Computed values

## OH-terminated α-cristobalite SiO₂(101) bearing 4.9 single Si–OH groups per square nanometer, adsorbed product of the step O-GaEt2* + O3 → O-GaEt(OOOEt)* (earlier: GaEt3 binds at O-H and loses Et as C2H6), at a coverage of 0.61/nm²
r²SCAN on r²SCAN+rVV10 geometries results
remark: the product may have lower forms
adsorbate-induced vacuum level shift relative to the adsorbate-free surface: 0.00 eV

## In₂O₃ in the amorphous state, In atom (bonded to 5 O; 2.76 Å from the defect) at interstitial H (charge -1; as H on metal; nearest metals In at 1.9 Å, In at 2.8 Å, In at 2.8 Å, In at 3.1 Å and In at 3.5 Å)
LAK on r²SCAN geometries results
remark: such values missed their lab check, which had only other elements; a learned potential made the glass; usually not the lowest form at this charge
nuclear quadrupole interaction constant C_Q(¹¹⁵In): 264 MHz